Calculated properties

crystal & space group & method & shortest distance from Ag to its first shell of neighbours [Å] & longest distance from Ag to its first shell of neighbours [Å] \\
\hline
silver(II) fluoride & P2_1/c, #14 & PBEsol & 2.074 & 2.088 \\